FeCo2Ga [Fm-3m]
functional: mBEEF
average DOS within approximately ±0.2 eV of the Fermi level: 0.333 states/eV per atom
⟨v$_{F}$⟩: 5.317 10⁵ m/s
spin polarization P close to the Fermi level: 18.29 %
largest atomic spin magnetic moment: 2.865 Bohr magnetons

TiNb [I4/mmm]
functional: r²SCAN+SOC
average DOS within approximately ±0.2 eV of the Fermi level: 1.687 states/eV per atom

CsCl-type PdLi
functional: DFT (r2SCAN)
average DOS within approximately ±0.2 eV of the Fermi level: 0.304 states/eV per atom
⟨v$_{F}$⟩: 8.080 10⁵ m/s

La$_{3}$BiAs$_{2}$ [Immm, no. 71]
functional: rev-vdW-DF2
average DOS within approximately ±0.2 eV of the Fermi level: 0.155 states/eV per atom

Pt$_{6}$SnSb [Fm$\bar{3}$m, no. 225]
functional: TPSS
average DOS within approximately ±0.2 eV of the Fermi level: 0.455 states/eV per atom

ZnSc2In [Pmmm]
functional: hybrid DFT (HSE06)
average DOS within approximately ±0.2 eV of the Fermi level: 0.464 states/eV per atom
⟨v$_{F}$⟩: 4.375 10⁵ m/s
Hill-averaged shear modulus G$_{H}$: 44.58 GPa
Hill Young's modulus E$_{H}$: 111.8 GPa
Poisson's ratio ν$_{H}$ in the Hill approximation: 0.254
longitudinal wave speed c$_{L}$ in a polycrystal: 4.974 km s⁻¹

Ru$_{5}$PdSi$_{4}$ [P4/mmm, no. 123]
functional: MS2
average DOS within approximately ±0.2 eV of the Fermi level: 0.648 states/eV per atom

MoRh$_{6}$Ga [P4/mmm, no. 123]
functional: N12
average DOS within approximately ±0.2 eV of the Fermi level: 0.683 states/eV per atom

anti-CdI2-type W$_{2}$C
functional: DFT (PBEsol)
average DOS within approximately ±0.2 eV of the Fermi level: 0.470 states/eV per atom
⟨v$_{F}$⟩: 6.881 10⁵ m/s
direction-averaged Drude plasma frequency: 7.143 eV
in-plane Drude plasma frequency: 6.553 eV
c-axis Drude plasma frequency: 8.197 eV
(ρλ)_avg over directions: 7.245 10⁻¹⁶ Ω m²

PdAuSb2 [P-3m1]
functional: DFT (PBEsol)
average DOS within approximately ±0.2 eV of the Fermi level: 0.400 states/eV per atom
⟨v$_{F}$⟩: 7.451 10⁵ m/s
Hill-averaged shear modulus G$_{H}$: 20.50 GPa
Hill Young's modulus E$_{H}$: 57.81 GPa
C$_{11}$: 133.1 GPa
C$_{12}$: 105.7 GPa

Mn$_{2}$PtGe [P4/mmm, no. 123], -3.6% [100] uniaxial strain
functional: WC
average DOS within approximately ±0.2 eV of the Fermi level: 0.780 states/eV per atom
⟨v$_{F}$⟩: 2.583 10⁵ m/s
spin polarization P close to the Fermi level: -46.38 %
largest atomic spin magnetic moment: 3.161 Bohr magnetons

TiW2 [Fd-3m]
functional: TPSS
average DOS within approximately ±0.2 eV of the Fermi level: 0.468 states/eV per atom

Zr$_{2}$NiP [Amm2, no. 38]
functional: GAM
average DOS within approximately ±0.2 eV of the Fermi level: 0.654 states/eV per atom
⟨v$_{F}$⟩: 2.971 10⁵ m/s
direction-averaged Drude plasma frequency: 3.124 eV
(ρλ)_avg over directions: 16.42 10⁻¹⁶ Ω m²

Re$_{3}$Sn [Pm$\bar{3}$n, no. 223]
functional: HSE12
average DOS within approximately ±0.2 eV of the Fermi level: 0.777 states/eV per atom

Cr3Al [Pm-3n]
functional: hybrid DFT (HSE06)
average DOS within approximately ±0.2 eV of the Fermi level: 0.539 states/eV per atom

NbRh$_{2}$Hg [I4/mmm, no. 139], +1% (001) biaxial strain
functional: DFT (PBEsol)
average DOS within approximately ±0.2 eV of the Fermi level: 0.425 states/eV per atom
⟨v$_{F}$⟩: 5.451 10⁵ m/s
energy relative to the unstrained structure: 2.190 meV/atom
average in-plane stress (σ$_{xx}$ + σ$_{yy}$)/2 (tensile > 0): 2.226 GPa

AuGa [P$\bar{6}$m2, no. 187]
functional: DFT-LDA
average DOS within approximately ±0.2 eV of the Fermi level: 0.278 states/eV per atom
⟨v$_{F}$⟩: 11.64 10⁵ m/s

MgHf$_{3}$N$_{4}$ [Pm$\bar{3}$m, no. 221], sheared by +2.4% between the [001] and [110] axes
functional: hybrid DFT (HSE06)
average DOS within approximately ±0.2 eV of the Fermi level: 0.128 states/eV per atom
energy relative to the unstrained structure: 3.601 meV/atom
τ$_{shear}$: 4.260 GPa

LiPdAl$_{2}$ [Fm$\bar{3}$m, no. 225]
functional: r²SCAN+rVV10
average DOS within approximately ±0.2 eV of the Fermi level: 0.216 states/eV per atom
⟨v$_{F}$⟩: 11.07 10⁵ m/s

MgScPt [I4mm, no. 107]
functional: WC
average DOS within approximately ±0.2 eV of the Fermi level: 0.351 states/eV per atom
⟨v$_{F}$⟩: 5.035 10⁵ m/s

BaMgAl [I4/mmm, no. 139]
functional: DFT (r2SCAN)
average DOS within approximately ±0.2 eV of the Fermi level: 0.634 states/eV per atom

Sc$_{3}$Ru$_{2}$Si [P4/mmm, no. 123], in the unit cell of Sc$_{3}$Ru$_{2}$Ga
functional: r²SCAN+D3(BJ)
average DOS within approximately ±0.2 eV of the Fermi level: 0.379 states/eV per atom

FeSb2 [I4/mcm]
functional: DFT-LDA
average DOS within approximately ±0.2 eV of the Fermi level: 0.833 states/eV per atom
spin polarization P close to the Fermi level: -42.09 %
largest atomic spin magnetic moment: 2.329 Bohr magnetons

Y2CoPtB [P4/mmm], +3% biaxial strain in the (110) plane
functional: MS-PBEl
average DOS within approximately ±0.2 eV of the Fermi level: 0.707 states/eV per atom
energy relative to the unstrained structure: 19.73 meV/atom
average in-plane stress (σ$_{xx}$ + σ$_{yy}$)/2 (tensile > 0): 5.504 GPa